We ran ωB97M-V//ωB97X-D3(BJ) on the GaH2 + H⁺ + 2e⁻ channel in the electron ionization of gas-phase GaH3 (remark: not checked against measurements) and found that its minimum energy thermochemically required for the reaction at 0 K is 16.86 eV.

When the gas-phase ion-pair formation e⁻ + Me2S2 → CH3SS⁻ + CH3⁺ + e⁻ (parent molecule: dimethyl disulfide) is calculated with B2GP-PLYP-D3(BJ)//ωB97X-D3(BJ) (remark: not checked against measurements), the minimum energy thermochemically required for the reaction at 0 K is 10.51 eV.

We ran B2GP-PLYP-D3(BJ)//ωB97X-D3(BJ) on the gas-phase dissociative ionization e⁻ + TeHEt → TeH + C2H5⁺ + 2 e⁻ (remark: not checked against measurements) and found that its minimum energy thermochemically required for the reaction at 0 K is 10.17 eV.

When the gas-phase dissociative ionization e⁻ + WO(OMe)2 → WO(OMe) + OCH3⁺ (rearranged) + 2 e⁻ is calculated with B2GP-PLYP-D3(BJ)//ωB97X-D3(BJ) (remark: not checked against measurements), the minimum energy thermochemically required for the reaction at 0 K is 12.27 eV.

We ran B2GP-PLYP-D3(BJ)//ωB97X-D3(BJ) on the gas-phase dissociative electron attachment e⁻ + SiOF → SiF⁻ + O (remark: not checked against measurements) and found that its minimum energy thermochemically required for the reaction at 0 K is 4.88 eV.

We ran B2GP-PLYP-D3(BJ)//ωB97X-D3(BJ) on the gas-phase ion-pair formation e⁻ + Hf(NH2)2(NMe2) → Hf(NH2)(NMe2)⁺ + NH2⁻ + e⁻ (remark: not checked against measurements) and found that its minimum energy thermochemically required for the reaction at 0 K is 9.61 eV.

We ran B2GP-PLYP-D3(BJ)//ωB97X-D3(BJ) on the gas-phase ion-pair formation e⁻ + 4-FC6H4NH2 → C6H6N⁺ (SMILES Nc1cc[c]cc1) + F⁻ + e⁻ (parent molecule: 4-fluoroaniline) (remark: not checked against measurements) and found that its minimum energy thermochemically required for the reaction at 0 K is 9.70 eV.

We ran CCSD(T)//ωB97X-D3(BJ) on the gas-phase ion-pair formation e⁻ + GaMeEt → GaEt⁺ + CH3⁻ + e⁻ (remark: not checked against measurements) and found that its minimum energy thermochemically required for the reaction at 0 K is 8.84 eV.

When dissociative electron ionisation of an isolated SO2Cl molecule into SO2⁺, atomic chlorine and 2 outgoing electrons is calculated with B2GP-PLYP-D3(BJ)//ωB97X-D3(BJ) (remark: not checked against measurements), the minimum energy thermochemically required for the reaction at 0 K is 12.62 eV.

We ran PBE0-D3(BJ)//ωB97X-D3(BJ) on the PCl + F⁺ + 2e⁻ channel in the electron ionization of gas-phase PFCl (remark: not checked against measurements) and found that its minimum energy thermochemically required for the reaction at 0 K is 22.18 eV.

When gas-phase dissociative attachment (e + Ti(NH2)2 → NH2⁻ + Ti(NH2)) is calculated with ωB97M-V//ωB97X-D3(BJ) (remark: not checked against measurements), the minimum energy thermochemically required for the reaction at 0 K is 3.36 eV.

When the gas-phase dissociative ionization e⁻ + Zr(NMe2)2(OH) → Zr(NMe2)2⁺ + OH + 2 e⁻ is calculated with PBE0-D3(BJ)//ωB97X-D3(BJ) (remark: not checked against measurements), the minimum energy thermochemically required for the reaction at 0 K is 10.90 eV.

We ran PBE0-D3(BJ)//ωB97X-D3(BJ) on the gas-phase ion-pair formation e⁻ + SiH(OEt)2 → SiH(OEt)⁻ + OEt⁺ (rearranged) + e⁻ (remark: not checked against measurements) and found that its minimum energy thermochemically required for the reaction at 0 K is 9.18 eV.

When the gas-phase dissociative ionization e⁻ + InH2(OMe) → InH2 + OCH3⁺ (rearranged) + 2 e⁻ is calculated with ωB97M-V//ωB97X-D3(BJ) (remark: not checked against measurements), the minimum energy thermochemically required for the reaction at 0 K is 10.47 eV.

We ran PBE0-D3(BJ)//ωB97X-D3(BJ) on the electron-attachment-induced cleavage of vapor-phase AsF5 into neutral AsF4 and the atomic fluorine anion (remark: not checked against measurements) and found that its minimum energy thermochemically required for the reaction at 0 K is 0.86 eV.

When the gas-phase dissociative ionization e⁻ + ZrCl2(NMe2) → ZrCl2⁺ + NMe2 + 2 e⁻ is calculated with CCSD(T)//ωB97X-D3(BJ) (remark: not checked against measurements), the minimum energy thermochemically required for the reaction at 0 K is 11.52 eV.